formula; case; theory; remark; result
otherwise H-covered Si(001)-2×1; band of the antisymmetric Ge-H stretch of GeH3 bonded to Ge (2 modes per cell) at the reacting site after the step GeH4(g) → GeH3* + H* (at the two atoms of one dimer (bare Ge and bare Ge)), 2.4 nm² cell; r2SCAN+rVV10; the product may have lower forms; "average bond length for the stretching mode 1.529 Å; k∥ (Cartesian, interatomic, along the bond) 15.8 eV/Å²"
α-cristobalite SiO2(101) surface with 4.9 single silanol groups per nm²; "band of the Si-O stretch of OH bonded to Hf and Si (mixed with the motion of the slab's own bonds; one mode per cell) at the reacting site before the step O-HfCl3* + N2H4 → O-HfCl2(NHNH2)* + HCl (earlier: HfCl4 binds at O-H and loses Cl as HCl), cell area 1.6 nm²"; PBEsol; -; average bond length for the stretching mode 1.685 Å